First-principles data

Compound & Case & Theory & Local spin population from Voronoi analysis [electrons] \\
\hline
monoclinic hafnium oxide & O-site S neighboring an O vacancy defect, charge +1, spin 1/2, on the O site with 3 Hf at a mean 2.08 Å and the O site with 3 Hf at a mean 2.08 Å, about C1 symmetry, nucleus: Hf with 6 O at 2.03 to 2.24 Å and 1 S at 3.24 Å, 3.43 Å from the atom with the most spin & DD-PBE0 on HSE06 geometries & 0.212 \\
4H-silicon carbide & Si-site Mg neighboring Si-site P, 4H polytype, charge 0, spin 1/2, on the quasi-cubic site of Si and the quasi-cubic site of Si, about C1 symmetry, nucleus: Si with 4 C at 1.85 to 1.89 Å, 1.85 Å from the atom with the most spin & DD-PBE0 on HSE06 geometries & 0.002 \\